r2SCAN predicts that Y2O2Te in P-3m1 (temperature: 300) has a c-axis phonon thermal conductivity κ<sub>ph</sub> at T = 300 K (Boltzmann transport equation, r²SCAN meta-GGA) of 9.90 W/m·K.
r2SCAN predicts that the (101) Al<sub>2</sub>RuNi surface in No. 123 (no spin) has a work function Φ of 4.55 eV.
r2SCAN gives ZrSc<sub>6</sub>Te<sub>9</sub> in No. 162 (remark: the magnetic order is undecided) a maximum local magnetic moment of 0.25 μB, a saturation magnetisation μ_0M_s of 0.02 T, a magnitude of the spin polarisation of the Fermi-level density of states of 0.00 % and a lowest energy among non-FM spin configurations, referenced to FM of 3 meV per magnetic atom.
r2SCAN gives AcOF in No. 216 (temperature: 300) a c-axis phonon thermal conductivity κ<sub>ph</sub> at T = 300 K (Boltzmann transport equation, r²SCAN meta-GGA) of 12.19 W/m·K.
r2SCAN gives the (0001) AlGa<sub>2</sub>LaN<sub>4</sub> surface in No. 152 (another cut) (remark: may be polar) a surface energy of 2.60 J/m2.
r2SCAN predicts that the (001) ordered TiGe<sub>0.5</sub>Si<sub>1.5</sub> surface in No. 20 has a surface energy of 1.93 J/m2.
r2SCAN gives the (110) surface of MgZn3Se4 in I-42m a surface energy of 0.45 J/m2.
r2SCAN+rVV10 gives ZnBe4Se5 in R3m (temperature: 300) a c-axis phonon thermal conductivity κ<sub>ph</sub> at T = 300 K (Boltzmann transport equation, r²SCAN meta-GGA) of 16.69 W/m·K.